Computed values

Q: What does r²SCAN give for BH4NaO4 (P212121, no. 19)?
A: The elastic constant (C44) is 25.1 GPa, the elastic constant (C55) is 18.6 GPa and the elastic constant (C66) is 13.6 GPa.